SiH2Cl2 on the silicon-terminated (021) surface of C49-phase TiSi2 (lattice parameters a < c < b) by RPBE//rev-vdW-DF2 (remark: the same calculation in rev-vdW-DF2 missed its lab check; some starts fell apart, so it may be short-lived) -> E_ads (negative if bound) 0.16 eV, E_form (ref. HCl(g), SiH4(g), H2(g)) -1.26 eV
N2H4 on clean monoclinic HfO2(-111), coverage 0.76 per nm², intact by RPBE-D3//r2SCAN+rVV10 -> adsorption energy E_ads (negative = exothermic) -1.71 eV
SiH4 adsorbed on α-quartz SiO2(0001) with 9.7 geminal silanols per nm², coverage 0.70 per nm², intact by CCSD(T)-corrected RPA+rSE//r2SCAN+rVV10 (remark: not checked against measurements) -> adsorption energy E_ads (negative = exothermic) -0.17 eV
adsorbed SiI4 on the Si-terminated (011) facet of PtSi (axes chosen so that b < a < c) by r2SCAN+rVV10//rev-vdW-DF2 (remark: the same calculation in rev-vdW-DF2 missed its lab check; a pose with a barely broken bond is lower; some starts fell apart, so it may be short-lived) -> E_ads (negative if bound) -0.77 eV, E_form (ref. HI(g), SiH4(g), H2(g)) -3.53 eV